First-principles data

[HSE06@PBE] HfS2, 2D slab, bilayer, one layer rotated by 180°, S directly above S: calculated smallest direct gap = 2.911 eV
[PBE+D3(BJ)] InGaTe2, sheet: calculated smallest direct gap = 1.384 eV
[HSE06] InTe, sheet, two layers, parallel, Te over a hollow: calculated smallest direct gap = 1.657 eV
[PBE+D3(BJ)] GeSbScSe4, 2D slab, bilayer, one layer rotated by 180°, Se directly above Se (remark: doubtful: the gap is so narrow that the bands may be crossed or inverted): calculated smallest direct gap = 0.072 eV
[PBE+D3(BJ)] Bi2SeTe2, sheet, two layers, turned 180°, Te over Bi: calculated smallest direct gap = 0.648 eV
[LDA] SSeZr, 2D slab, bilayer, 180° twist, S on top of Se: calculated smallest direct gap = 1.011 eV
[r2SCAN+D4] Sb2Se2Te, sheet: calculated smallest direct gap = 1.097 eV
[PW91] ordered AlSe0.5S0.5, 2D slab, 2L, parallel, top-layer Se over bottom-layer Al: calculated smallest direct gap = 2.574 eV
[HSE06@PBE] WSeTe, sheet, two layers, turned 180°, Te over Se: calculated smallest direct gap = 1.545 eV
[LDA (VWN)] WS2, sheet: calculated smallest direct gap = 1.870 eV
[r2SCAN+D4] Bi2S3, 2D slab, bilayer, one layer rotated by 180°, S directly above S: calculated smallest direct gap = 1.492 eV
[HSE06] HgPbTe2, 2D slab, 2L, θ = 0°, Te-over-hollow registry (remark: doubtful: the k-mesh, or the interpolation on it, may be too coarse): calculated smallest direct gap = 0.816 eV